| compound | system | functional | remark | result |
|---|---|---|---|---|
| the gas-phase abstraction Ga(CH3)3 + NH2 → Ga(CH2)(CH3)2 + NH3 | - | ωB97M-V//ωB97X-D3(BJ) | this method missed its lab check on activation energies | activation enthalpy at 298 K (from separated reactants, doublet path) 14.6 kJ/mol |
| gas-phase conversion of AlF3 to Al(PH2)F2 via protonolysis by PH3 with release of HF | - | r²SCAN-D4//ωB97X-D3(BJ) | the same calculation in ωB97M-V missed its lab check on activation energies; the saddle lies below the separated products | activation enthalpy at 298 K (from separated reactants, singlet path) 70.7 kJ/mol |
| Cu(Me-amd) + CH3 → Cu(CH3NC(CH2)NCH3) + CH4 in the gas phase | Me-amd: N,N'-dimethylacetamidinate | ωB97M-V//ωB97X-D3(BJ) | this method missed its lab check on activation energies | activation enthalpy at 298 K (from separated reactants, doublet path) 42.9 kJ/mol |
| gas-phase ligand exchange SiH2Cl2 + Si(CH3)3[N(CH3)2] ⟶ SiHCl2N(CH3)2 + SiH(CH3)3 | - | PW6B95-D3(BJ)//ωB97X-D3(BJ) | not checked against measurements; part of the path wasn't followed, so the barrier may be higher | activation enthalpy at 298 K (from separated reactants, singlet path) 82.9 kJ/mol |